We ran PBE on a substitutional N impurity at the O site (site 1 of 2) in yttrium indium oxide (R32) (1/18 substitution) and found that its unit-cell edge length a is 5.674 angstrom, its unit-cell parameter c is 15.27 angstrom, its mean dopant-site bond length (CN = 4) is 2.298 angstrom and its volume change per atom is 0.863 %.
When a substitutional B impurity at the C site in GeSiCSn (P3m1) (25% B doping) is calculated with PBE, the unit-cell edge length a is 3.740 angstrom, the unit-cell parameter c is 6.338 angstrom, the avg. dopant–NN distance is 1.980 angstrom and the volume change per atom is 1.039 %.
When a substitutional B impurity at the C site (site 1 of 2) in silicon carbide (P6_3mc) (25% B doping, +4.5% biaxial strain in the (0001) plane) is calculated with PBE, the unit-cell edge length a is 3.233 angstrom, the unit-cell parameter c is 10.44 angstrom, the mean dopant-site bond length (CN = 4) is 2.047 angstrom and the volume change per atom is 3.829 %.
When cubic strontium fluoride (Fm-3m) is calculated with PBEsol, the unit-cell edge length a is 5.767 angstrom, the theoretical density is 4.349 g cm⁻³, the average nearest-neighbor distance ⟨dNN⟩ is 2.497 angstrom and the average distance from Sr to its 8 nearest neighbors is 2.497 angstrom. In the lab, it shows a = 5.78 Å and a density of 4.24 g/cm³ (293 K).